Compound, Space group, Method, Result, experimental value
Na2MgIrO4, "P2/m, monoclinic", HSE, calculated band gap 1.2 eV, -
Dy2O3, R-3c, r²SCAN, K/μ 2.28; compressional wave velocity 5.34 km s⁻¹; shear wave velocity 2.81 km s⁻¹; mean sound velocity vm 3.14 km s⁻¹; Debye temperature TD 384 K; minimal lattice thermal conductivity (k_min) 1.0 W/(m K), "Dy2O3 (Mn2O3 type, Ia-3): longitudinal speed of sound 5.382 km/s (polycrystal, 298 K, resonance), transverse speed of sound 2.809 km/s (polycrystal, 298 K, resonance), Debye temperature 377.9 K (polycrystal, 298 K, from elastic constants)"